Calculated properties

| Compound | Space group | Functional | Shear modulus [GPa] | Young's modulus [GPa] |
|---|---|---|---|---|
| CuTi4Te8 | #156 | r2SCAN | 19 | 48 |
| PtZn3 | #221 | r2SCAN | 46 | 124 |
| Cs2Te2 | #65 | r2SCAN+rVV10 | 10 | 24 |
| NaSrWReO8 | #82 | r2SCAN | 24 | 63 |